sulvanite Cu3NbTe4 [P-43m] was studied in r²SCAN+rVV10, where its heat of formation equals -0.33 eV/atom.
ZnAl [P4/nmm] was studied in DFT (r2SCAN), where its heat of formation equals 0.02 eV/atom.
Sr3Sc2O5Te [P4/mmm] was studied in r²SCAN+rVV10, where its heat of formation equals -3.27 eV/atom.
Within DFT (r2SCAN), Ta4N3 [R-3m] is found to have a heat of formation of -1.10 eV/atom.
Within DFT (r2SCAN), InMo6Se2S6 [R-3] is found to have a heat of formation of -0.70 eV/atom.
Within DFT (r2SCAN), Sc2NiGa2 [Amm2] is found to have a heat of formation of -0.63 eV/atom.
Within r²SCAN+rVV10, AsP14S2 [Pc] is found to have a heat of formation of 0.00 eV/atom.
BaNi5Ga3 [Cmmm] was studied in DFT (r2SCAN), where its heat of formation equals -0.29 eV/atom.
Within r²SCAN+rVV10, TlBi11O6F24 [P1] is found to have a heat of formation of -2.35 eV/atom.
Within DFT (r2SCAN), KTlTiO3 [Pbcm] is found to have a heat of formation of -2.33 eV/atom.
Within r²SCAN+rVV10, Ag6Mg3P4S16 [Pc] is found to have a heat of formation of -0.54 eV/atom.
rock-salt MgS [Fm-3m] was studied in r²SCAN+rVV10, where its heat of formation equals -1.71 eV/atom. Measurements on it find a formation enthalpy of -346 kJ/mol (298.15 K).
Within r²SCAN+rVV10, Tl4Ta3WO12 [R-3m] is found to have a heat of formation of -2.38 eV/atom.
Within DFT (r2SCAN), NaNi17CuIn36Sn5 [P1] is found to have a heat of formation of -0.16 eV/atom.
Within DFT (r2SCAN), Cs2Hf4Zr2C3O6 [P21/c] is found to have a heat of formation of -2.32 eV/atom.
Within DFT (PBEsol), RhZnAl [I4mm] is found to have a heat of formation of -0.57 eV/atom.